At the PBEsol level, the yttrium scandium nitride YScN₂ [P4/mmm] (-1.5% uniaxial strain along [100]) shows an energy relative to the unstrained cell of 3.214 meV/atom and a uniaxial stress, positive in tension of -5.218 GPa.
At the PBEsol level, the Fe-Co-Ni compound Fe₇Co₄Ni₃ [P4/mmm] (-0.75% uniaxial strain along [001]) (remark: doubtful) shows an energy relative to the unstrained cell of 0.133 meV/atom.
At the PET-MAD-S 1.6 (machine-learned potential) level, ordered CdS₀.₅Se₀.₅ [Pm] (-0.5% uniaxial strain along [100]) shows an energy relative to the unstrained cell of 0.096 meV/atom and a uniaxial stress, positive in tension of -0.228 GPa.
At the LDA level, LuSi2NbO8 [I-4m2] (-1.5% biaxial strain in the (001) plane) shows an energy relative to the unstrained cell of 6.454 meV/atom and a mean in-plane stress, positive in tension of -6.647 GPa.
According to rigid-ion Morse (force field), the magnesium oxide MgO (+2.4% biaxial strain in the (111) plane, other dimensions held) has an energy relative to the unstrained cell of 13.04 meV/atom and a mean in-plane stress, positive in tension of 8.628 GPa.
According to MACE-MPA-0 (machine-learned potential), γ-Mg₂SiO₄ (+5.4% shear strain between [001] and [110]) has an energy relative to the unstrained cell of 10.78 meV/atom and a shear stress of 6.557 GPa.
According to PBEsol, ordered Mg₀.₅Zn₀.₅O [R3̄m] (-1.5% biaxial strain in the (0001) plane) has an energy relative to the unstrained cell of 5.225 meV/atom and a mean in-plane stress, positive in tension of -5.706 GPa.
According to PBEsol+D3(BJ), a free-standing 2D crystal of copper iodide CuI (-1.5% uniaxial strain in its plane, at right angles to a shortest lattice vector) has an energy relative to the unstrained cell of 1.291 meV/atom and a uniaxial stress, positive in tension of -0.624 N/m.
According to PBEsol, the cesium thallium chloride CsTlCl₃ [Fm3̄m] (+1% uniaxial strain along [110]) has an energy relative to the unstrained cell of 0.063 meV/atom and a uniaxial stress, positive in tension of 0.083 GPa.
At the optB88-vdW level, Hg3SeTe2 [P3m1] (-3.6% uniaxial strain along [0001], other dimensions held) shows an energy relative to the unstrained cell of 8.846 meV/atom and a uniaxial stress, positive in tension of -2.277 GPa.
According to r2SCAN+SOC, α-CsSnI3 [Pm-3m] (+1.6% uniaxial strain along [001], other dimensions held) has an energy relative to the unstrained cell of 1.512 meV/atom and a uniaxial stress, positive in tension of 0.602 GPa.
At the rigid-ion Morse (force field) level, anatase-type ZrO₂ (+1.5% biaxial strain in the (001) plane) shows an energy relative to the unstrained cell of 9.390 meV/atom and a mean in-plane stress, positive in tension of 6.926 GPa.
At the MACE-MPA-0 (machine-learned potential) level, the magnesium hafnium oxide Mg₃Hf₂O₇ [Cmc2₁] (+4.5% biaxial strain in the (001) plane, other dimensions held) shows an energy relative to the unstrained cell of 48.98 meV/atom and a mean in-plane stress, positive in tension of 13.89 GPa.
At the SevenNet-0 (machine-learned potential) level, CoNiGeSi [P2₁/m] (-1.5% biaxial strain in the (001) plane) shows an energy relative to the unstrained cell of 2.733 meV/atom and a mean in-plane stress, positive in tension of -2.279 GPa.
According to PBEsol, the scandium silver sulfide ScAgS₂ [R3m] (+4.5% shear strain between [0001] and [11-20]) has an energy relative to the unstrained cell of 1.795 meV/atom and a shear stress of 0.660 GPa.
At the CHGNet 0.3.0 (machine-learned potential) level, a free-standing 2D crystal of tungsten telluride WTe₂ (+1.6% uniaxial strain in its plane, at right angles to a shortest lattice vector, other dimensions held) shows an energy relative to the unstrained cell of 1.092 meV/atom and a uniaxial stress, positive in tension of 0.549 N/m.